First-principles data

compound; system; theory; remark; activation barrier (from the adsorbed state) [eV]; transition-state energy (relative to the separated reactants) [eV]; reverse barrier (from the adsorbed products) [eV]
silylated alpha-cristobalite SiO2 (101) surface, 2.4 O-SiMe3 and 2.4 OH per square nanometer; etch step (*O)Si(CH3)3 + HF(g) + H2O(g) → (*O)SiF(CH3)2 + CH4(g) + H2O(g) (HF replacing CH3, with H2O as the proton's relay), 1.63 nm² slab cell; ωB97M-V//r2SCAN+rVV10; "r2SCAN+rVV10 missed its lab check on barriers; a higher saddle may lie on the way"; 2.53; 1.20; 3.52